r²SCAN run on Sr4Zn3In (Pmm2) finished: reflectivity (450 nm) = 50 %, reflectivity (550 nm) = 47 %, reflectivity (633 nm) = 57 %, reflectivity (650 nm) = 61 %
r²SCAN run on Rh6IrCu (P4/mmm) finished: reflectivity (450 nm) = 75 %, reflectivity (550 nm) = 79 %, reflectivity (633 nm) = 81 %, reflectivity (650 nm) = 81 %
r²SCAN run on CuSe (cupric selenide) (F-43m) finished: reflectivity (450 nm) = 29 %, reflectivity (550 nm) = 81 %, reflectivity (633 nm) = 85 %, reflectivity (650 nm) = 86 %
r2SCAN+rVV10 run on La5IrS4 (I4/m) finished: reflectivity (450 nm) = 30 %, reflectivity (550 nm) = 17 %, reflectivity (633 nm) = 25 %, reflectivity (650 nm) = 30 %